Calculated properties

At the PBEsol level, Ba2LiScO4 [P4/mmm] (-1% biaxial strain in the (001) plane) shows a calculated band gap of 1.81 eV. At the SCAN level, SnCSi2O8 [C2] (-2.25% biaxial strain in the (001) plane) shows a calculated band gap of 3.43 eV. At the PW91 level, ScTaPd6 [P4/mmm] (+3% uniaxial strain along [001]) shows a calculated band gap of 0.00 eV. At the GLLB-SC level, ScB2N3 [Fmm2] shows a calculated band gap of 2.34 eV. At the LDA level, wurtzite copper(I) iodide (under uniaxial strain of +1.6% in the [0001] direction) shows a calculated band gap of 1.62 eV. As measured, unstrained CuI (γ, cubic, F-43m) has a band gap of 3.12 eV (direct, at low temperature). At the LDA level, CuNiCo [Fmm2] shows a calculated band gap of 0.00 eV. At the LDA level, Sn2Ag3Au3 [Pmm2] (pressure: 5 GPa) shows a calculated band gap of 0.00 eV. According to HSE06@PBE, gold(III) oxide [Fdd2] (pressure: 2 GPa) has a calculated band gap of 2.49 eV.